Relaxed structures from a DFT study of N on O's site near the interface of SiO2 on the polar faces of GaN

They can include metastable forms and reference structures, such as a clean host or a free molecule. Learned potentials proposed many of the starting structures, and made any amorphous part.

A periodic cell (Ga158H12N151O145Si66, net moment 1 μB), relaxed in HSE06:
532
Lattice="11.0371 11.4701 0 -11.9201 11.4701 0 0.483 -0.349 25.1699" pbc="T T T"
N -9.174 8.863 0.445
N 2.305 8.862 0.445
N -3.019 7.219 0.512
N -3.462 18.689 0.515
N -6.888 11.131 0.614
N 4.593 11.127 0.618
N -2.098 4.198 0.708
N 3.223 5.746 0.726
N 0.119 6.494 0.727
N -6.067 8.026 0.698
N 5.41 8.024 0.699
N -2.539 15.668 0.709
N 2.782 17.216 0.724
N -0.322 17.965 0.727
N -0.769 9.578 0.832
N -10.028 11.947 0.849
N -5.672 16.364 0.754
N 5.806 16.364 0.752
N -1.21 21.049 0.832
N -1.167 1.202 0.915
N 1.009 3.482 0.857
N -3.761 10.367 0.855
N 7.719 10.364 0.857
N 1.449 11.943 0.855
N -1.609 12.673 0.915
N -4.724 13.409 0.908
N 6.754 13.408 0.909
N 0.568 14.952 0.858
N -7.811 14.203 0.972
N 3.668 14.203 0.974
Ga -7.405 9.363 1.224
Ga 4.072 9.361 1.227
Ga -3.466 5.448 1.268
Ga 1.881 7.076 1.272
Ga -1.224 7.749 1.259
Ga -4.28 8.56 1.33
Ga 7.197 8.558 1.332
Ga -10.449 10.104 1.319
Ga 1.029 10.101 1.321
Ga -3.907 16.917 1.27
Ga 1.44 18.547 1.271
Ga -1.666 19.22 1.26
Ga -2.503 2.446 1.443
Ga 2.763 4.007 1.442
Ga -0.356 4.753 1.369
Ga 4.997 6.214 1.378
Ga -5.164 11.598 1.393
Ga 6.316 11.596 1.395
Ga -8.203 12.367 1.363
Ga 3.276 12.366 1.362
Ga -2.945 13.917 1.443
Ga 2.321 15.478 1.441
Ga -0.797 16.223 1.369
Ga 4.556 17.686 1.376
Ga 0.563 1.716 1.502
Ga -2.025 10.903 1.497
Ga 9.454 10.902 1.499
Ga 0.121 13.186 1.503
Ga -6.043 14.669 1.531
Ga 5.436 14.669 1.531
N -1.23 7.786 3.247
N -7.39 9.328 3.224
N 4.089 9.327 3.226
N -1.672 19.256 3.248
N -0.335 4.734 3.324
N -3.422 5.507 3.257
N -6.495 6.267 3.316
N 4.984 6.266 3.318
N 1.896 7.057 3.253
N -4.291 8.546 3.281
N 7.187 8.545 3.284
N -10.459 10.081 3.281
N 1.02 10.08 3.283
N -8.245 12.371 3.339
N 3.234 12.37 3.339
N -0.776 16.205 3.325
N -3.864 16.977 3.259
N 1.455 18.528 3.253
N 0.581 1.687 3.422
N -2.53 2.448 3.393
N 2.764 3.988 3.373
N -2.063 10.856 3.42
N 9.415 10.855 3.421
N -5.172 11.601 3.351
N 6.308 11.6 3.353
N 0.139 13.158 3.423
N -2.971 13.919 3.394
N -6.055 14.672 3.443
N 5.424 14.672 3.442
N 2.322 15.459 3.373
Ga 0.118 6.533 3.905
Ga -2.974 7.27 3.937
Ga -6.067 8.059 3.923
Ga 5.411 8.059 3.926
Ga -9.133 8.826 3.931
Ga 2.346 8.825 3.933
Ga -0.739 9.55 3.946
Ga 2.772 17.251 3.949
Ga -0.324 18.003 3.905
Ga -3.416 18.741 3.939
Ga -1.18 21.02 3.947
Ga -1.193 1.18 4.025
Ga 0.997 3.484 3.999
Ga -2.107 4.251 3.964
Ga -5.165 5.008 3.98
Ga 3.213 5.78 3.951
Ga -3.845 10.325 3.971
Ga 7.634 10.324 3.973
Ga -6.938 11.089 3.963
Ga 4.541 11.088 3.964
Ga -10.012 11.856 3.967
Ga 1.467 11.856 3.967
Ga -1.634 12.65 4.025
Ga -4.732 13.381 4.012
Ga 6.747 13.38 4.012
Ga -7.84 14.16 4.006
Ga 3.639 14.16 4.004
Ga 0.555 14.954 3.998
Ga -2.548 15.721 3.965
Ga -5.607 16.478 3.982
N 0.995 3.467 5.929
N -2.11 4.25 5.914
N -5.176 5.007 5.926
N 3.226 5.767 5.896
N 0.125 6.526 5.877
N -2.975 7.281 5.899
N -6.056 8.054 5.895
N 5.423 8.054 5.897
N -9.13 8.832 5.893
N 2.349 8.832 5.894
N -0.733 9.56 5.899
N -3.845 10.327 5.926
N 7.633 10.326 5.927
N -6.936 11.093 5.926
N 4.543 11.093 5.926
N -10.028 11.855 5.919
N 1.451 11.855 5.919
N -4.749 13.39 5.947
N 6.731 13.39 5.946
N 0.553 14.937 5.928
N -2.552 15.72 5.915
N -5.618 16.477 5.928
N 2.785 17.238 5.894
N -0.317 17.997 5.877
N -3.417 18.751 5.901
N -1.174 21.03 5.899
N -1.636 12.638 5.97
N 9.843 12.637 5.971
N -7.845 14.168 5.954
N 3.633 14.168 5.953
Ga -0.333 4.736 6.529
Ga 1.904 7.041 6.503
Ga -1.21 7.794 6.534
Ga -2.065 10.822 6.541
Ga 9.413 10.822 6.543
Ga -2.983 13.927 6.535
Ga 8.496 13.926 6.535
Ga -0.775 16.206 6.529
Ga 1.462 18.512 6.502
Ga -1.652 19.264 6.535
Ga 0.593 1.676 6.564
Ga 2.748 3.998 6.556
Ga -3.427 5.513 6.589
Ga 4.981 6.275 6.572
Ga -4.293 8.55 6.566
Ga 7.186 8.55 6.569
Ga -7.369 9.314 6.57
Ga 4.11 9.314 6.572
Ga 1.013 10.084 6.571
Ga -5.167 11.603 6.565
Ga 6.312 11.602 6.566
Ga -8.271 12.367 6.554
Ga 3.208 12.367 6.553
Ga 0.151 13.146 6.563
Ga -6.065 14.692 6.555
Ga 5.415 14.691 6.553
Ga 2.306 15.469 6.553
Ga -3.87 16.983 6.592
Ga 4.54 17.746 6.568
Ga 0.572 21.554 6.572
N 1.926 7.044 8.431
N 1.483 18.515 8.43
N 0.606 1.667 8.521
N 2.716 4.009 8.496
N -0.34 4.714 8.472
N 4.987 6.271 8.535
N -1.217 7.797 8.487
N -4.283 8.555 8.53
N 7.195 8.555 8.534
N -7.354 9.313 8.545
N 4.126 9.313 8.547
N 1.014 10.091 8.547
N -2.045 10.809 8.49
N 9.433 10.809 8.492
N -5.158 11.608 8.52
N 6.321 11.607 8.521
N -8.279 12.371 8.505
N 3.2 12.37 8.504
N 0.164 13.138 8.519
N -3.001 13.924 8.462
N 8.478 13.923 8.461
N -6.079 14.699 8.502
N 5.401 14.698 8.499
N 2.274 15.48 8.493
N -0.782 16.185 8.472
N 4.546 17.741 8.531
N -1.66 19.267 8.489
N 0.572 21.561 8.548
N -3.448 5.508 8.551
N -3.892 16.979 8.555
Ga 0.157 6.519 8.996
Ga -1.654 12.642 9.006
Ga 9.825 12.642 9.008
Ga -0.286 17.989 8.997
Ga -2.108 4.22 9.123
Ga 2.331 8.794 9.136
Ga -6.934 11.132 9.118
Ga 4.545 11.131 9.119
Ga -4.758 13.418 9.125
Ga 6.721 13.417 9.124
Ga -7.872 14.197 9.061
Ga 3.606 14.198 9.056
Ga -2.551 15.69 9.124
Ga 1.889 20.264 9.136
Ga 0.974 3.458 9.182
Ga 3.212 5.771 9.175
Ga -2.968 7.281 9.191
Ga -6.019 8.023 9.198
Ga 5.459 8.023 9.203
Ga -0.732 9.542 9.201
Ga -3.806 10.339 9.156
Ga 7.672 10.339 9.161
Ga -10.015 11.864 9.223
Ga 1.464 11.864 9.221
Ga 0.532 14.929 9.18
Ga -5.659 16.454 9.241
Ga 5.821 16.454 9.235
Ga 2.771 17.242 9.171
Ga -3.411 18.752 9.195
Ga -1.175 21.012 9.202
N 0.22 6.518 10.861
N -1.688 12.652 10.882
N 9.791 12.652 10.883
N -7.935 14.226 10.945
N 3.544 14.228 10.939
N -0.224 17.989 10.862
N -2.124 4.204 11.06
N 3.224 5.764 11.098
N 2.372 8.799 11.083
N -3.737 10.367 11.102
N 7.74 10.367 11.108
N -6.946 11.148 11.1
N 4.533 11.149 11.101
N -4.798 13.426 11.073
N 6.682 13.425 11.072
N -2.567 15.675 11.062
N 2.783 17.234 11.093
N 1.931 20.269 11.084
N 0.895 3.427 11.204
N -2.97 7.266 11.168
N -5.996 8.049 11.217
N 5.481 8.049 11.224
N -0.688 9.484 11.241
N 0.452 14.898 11.201
N 5.774 16.424 11.248
N -3.414 18.739 11.173
N -1.132 20.954 11.241
N -9.992 11.873 11.279
N 1.487 11.875 11.276
N -5.709 16.424 11.255
Ga -7.351 9.338 11.459
Ga 4.126 9.339 11.461
Ga -0.378 4.841 11.597
Ga -0.821 16.311 11.598
Ga 0.433 1.571 11.693
Ga -1.133 7.594 11.659
Ga -1.94 10.907 11.664
Ga 9.538 10.907 11.666
Ga -5.121 11.627 11.683
Ga 6.356 11.629 11.69
Ga -8.174 12.515 11.73
Ga 3.303 12.517 11.723
Ga -0.009 13.042 11.69
Ga -3 13.883 11.652
Ga 8.479 13.884 11.652
Ga -6.204 14.585 11.722
Ga 5.275 14.587 11.714
Ga -1.575 19.064 11.661
Ga 2.713 3.996 11.786
Ga -3.46 5.446 11.766
Ga 1.891 6.998 11.775
Ga 2.272 15.467 11.779
Ga -3.904 16.917 11.766
Ga 1.45 18.468 11.773
Ga -4.207 8.618 11.867
Ga 7.268 8.62 11.878
Ga 1.095 10.032 11.914
Ga 0.652 21.501 11.913
Ga 4.907 6.267 11.963
Ga 4.469 17.736 11.951
O -0.854 6.04 13.049
O -1.299 17.508 13.052
O -0.955 11.806 13.166
O 10.522 11.807 13.169
O -7.05 13.515 13.206
O 4.434 13.524 13.198
H 2.724 3.931 13.316
H 1.669 6.937 13.288
H 2.28 15.398 13.308
H 1.227 18.401 13.285
O -5.265 11.312 13.423
O 6.208 11.319 13.432
O -2.967 13.466 13.415
O 8.511 13.469 13.416
O -3.288 5.295 13.555
O -3.737 16.768 13.556
O -4.061 8.948 13.655
O 7.4 8.953 13.668
O -10.012 9.756 13.658
O 1.489 9.766 13.656
O 4.765 6.387 13.789
O 4.341 17.847 13.776
Si -1.871 5.573 14.241
Si -2.088 12.402 14.235
Si 9.389 12.405 14.237
Si -2.32 17.042 14.242
Si -4.393 10.362 14.375
Si 7.078 10.371 14.388
O -2.971 11.124 14.721
O 8.506 11.128 14.724
Si -6.974 13.872 14.816
Si 4.507 13.889 14.803
Si -9.103 9.474 14.941
O -5.875 15.083 14.893
O 5.606 15.098 14.884
O 2.696 19.522 14.917
O -1.325 4.251 14.966
O 3.116 8.049 14.951
Si 2.378 9.485 14.952
O -7.929 10.604 14.952
O 3.562 10.605 14.969
O -1.78 15.718 14.968
Si 3.911 6.656 15.134
Si 3.48 18.125 15.112
O 2.819 5.455 15.343
O -1.862 6.817 15.275
O -8.421 14.358 15.343
O 3.055 14.37 15.325
O 2.371 16.936 15.309
O -2.31 18.285 15.278
O -0.895 1.68 15.456
O -1.337 13.147 15.454
O 0.98 3.488 15.712
O -5.36 10.228 15.679
O 6.119 10.253 15.702
O -6.51 12.634 15.733
O 4.971 12.659 15.728
O 0.531 14.964 15.692
Si -0.588 3.199 15.94
Si -1.035 14.668 15.936
Si 2.043 15.48 15.927
Si 2.493 3.996 15.958
O -4.111 5.827 16.033
Si -6.734 11.041 15.96
Si 4.745 11.07 15.976
O -4.562 17.296 16.033
Si -5.157 15.771 16.174
Si 6.329 15.773 16.17
O 1.512 9.599 16.297
O 1.079 21.026 16.296
Si -2.962 6.929 16.44
Si -3.413 18.396 16.441
O -6.698 6.761 16.524
O 4.776 6.767 16.543
O -3.289 8.505 16.666
O 8.186 8.504 16.668
O -4.027 14.759 16.713
O 7.455 14.756 16.708
O -0.996 9.884 16.853
O -1.426 21.325 16.864
O -6.307 15.901 17.31
O 5.181 15.902 17.308
O -1.14 3.335 17.473
O 2.63 4.08 17.545
Si -2.467 9.643 17.491
Si 0.477 9.616 17.504
Si 9.017 9.633 17.496
O -7.207 10.707 17.469
O 4.255 10.8 17.491
O -1.583 14.8 17.472
O 2.183 15.576 17.51
Si 0.048 21.044 17.507
O -3.386 10.959 17.684
O 8.11 10.957 17.69
Si 4.824 17.395 17.848
Si 5.256 5.919 17.861
O -2.369 6.45 17.865
O -2.821 17.917 17.867
Si -2.668 3.192 18.05
Si -3.111 14.661 18.052
O 0.512 8.196 18.301
O 0.083 19.622 18.302
O -10.561 10.777 18.524
O 0.89 10.818 18.524
O -4.882 6.419 18.681
O 6.589 6.411 18.693
O -3.368 13.278 18.825
O 8.123 13.279 18.826
Si 2.719 4.871 18.931
O 4.05 5.804 18.924
Si 2.305 16.325 18.914
O 3.615 17.285 18.908
O -2.102 9.2 19.011
O 9.375 9.184 19.015
Si -7.032 11.222 18.994
Si 4.445 11.276 19.026
Si -3.915 11.773 18.996
Si 7.573 11.774 18.998
O -3.13 4.351 19.094
Si -3.351 5.958 19.058
O -3.568 15.818 19.1
Si -3.798 17.424 19.064
O 1.433 5.825 19.153
O -5.502 11.701 19.166
O 5.986 11.721 19.166
N -7.897 12.693 19.184
O 1.011 17.251 19.202
O 3.557 12.61 19.286
Si 0.975 7.313 19.578
Si 0.537 18.747 19.593
O 2.475 15.114 19.948
O 2.81 3.709 20.031
O -7.444 9.979 19.983
O 4.028 10.03 20.002
Si -10.711 11.312 20.052
Si 0.753 11.332 20.06
O 2.258 8.038 20.235
O 1.653 1.387 20.253
O -3.319 11.083 20.34
O 8.17 11.08 20.342
O 1.212 12.867 20.289
Si -8.814 13.616 20.294
Si 2.694 13.559 20.286
O 1.806 19.489 20.255
O -2.885 6.616 20.448
Si -2.043 10.104 20.36
Si 9.441 10.094 20.36
O -0.778 11.095 20.494
O 10.714 11.077 20.482
O -3.334 18.084 20.454
O -0.258 7.14 20.637
O -0.706 18.582 20.64
Si -8.605 9.345 20.934
Si 2.868 9.363 20.933
O -9.774 10.455 21.039
O 1.684 10.456 21.038
Si -1.719 7.363 21.288
Si -2.163 18.823 21.292
O -2.009 8.947 21.471
O -2.439 20.41 21.474
O -7.932 13.694 21.647
O 3.526 13.659 21.664
O -6.577 11.523 22.349
O 4.912 11.516 22.354
O -8.232 8.913 22.46
O 3.241 8.92 22.457
O -1.832 6.761 22.813
Si -7.088 12.967 22.801
Si 4.391 12.954 22.81
O -2.276 18.226 22.818
O -5.753 8.97 23.427
O 5.724 8.966 23.427
O 4.933 4.499 23.51
O 1.135 7.651 23.526
O 4.491 15.969 23.505
O 0.691 19.126 23.528
O -1.687 2.244 23.624
O -3.111 4.423 23.647
O -0.419 4.61 23.552
O 2.337 5.046 23.574
O -5.878 13.727 23.572
O -2.126 13.715 23.625
O 5.597 13.725 23.577
O -3.551 15.895 23.649
O -0.858 16.081 23.554
O 1.897 16.523 23.57
O 1.116 1.181 23.74
O -4.505 6.576 23.663
O 6.972 6.572 23.666
O 0.681 12.653 23.747
O 4.273 6.925 23.82
O -3.161 8.645 23.839
O 8.316 8.642 23.839
Si 2.305 8.701 23.783
Ga -5.878 10.712 23.788
O -1.572 10.66 23.845
Ga 5.603 10.706 23.795
O 9.907 10.657 23.845
O -4.133 11.229 23.823
O 7.347 11.227 23.827
O 3.835 18.396 23.82
Si 1.865 20.172 23.784
Ga 0.775 5.902 23.936
Si -2.951 7.06 23.942
O -9.799 10.209 23.873
O 1.671 10.205 23.878
O -8.233 12.542 23.938
Ga 0.334 17.376 23.937
Si -3.395 18.527 23.945
O 3.257 12.52 23.954
Ga -5.312 15.485 23.971
Ga 6.165 15.484 23.97
Ga -0.627 0.898 24.11
Si -1.683 3.78 24.055
Si 3.783 5.393 24.1
Si -5.74 7.569 24.1
Si 5.736 7.566 24.101
Ga -1.064 12.37 24.11
Si -2.122 15.251 24.056
Si 3.343 16.865 24.098
Si -3.036 10.175 24.258
Si 8.444 10.171 24.26
Si -9.6 11.759 24.26
Si 1.879 11.753 24.267
H 1.503 3.079 25.006
H -0.342 9.35 24.988
H 1.061 14.548 25.006
H -0.785 20.82 24.987
H -4.271 13.025 25.053
H 7.208 13.024 25.055
H -7.251 13.869 25.128
H 4.23 13.869 25.13
